Simulation summary

Formula, Space group, System, Functional, Remark, Result
W, Pm3̄n, "A15 crystal, stretched in the [110] direction, cell otherwise free to relax", RPBE, -, true axial stress σ_t under 15% tensile strain 30.3 GPa
Pd, Fm3̄m, "under uniaxial tension along [111], all other stress components relaxed", DFT (r2SCAN), "a lower, probably false magnetic state was set aside; past the first instability in r2SCAN", true axial stress σ_t under 22.5% tensile strain 22.2 GPa; true axial stress σ_t under 25% tensile strain 22.6 GPa; true axial stress σ_t under 27.5% tensile strain 22.7 GPa; true axial stress σ_t under 30% tensile strain 22.6 GPa; true axial stress σ_t under 32.5% tensile strain 22.4 GPa; true axial stress σ_t under 35% tensile strain 21.9 GPa
Mo₃Al, Pm3̄n, "Cr₃Si-type, uniaxial tension along [100], other stress components relaxed", RPBE, -, true axial stress σ_t under 15% tensile strain 32.4 GPa; true axial stress σ_t under 17.5% tensile strain 34.4 GPa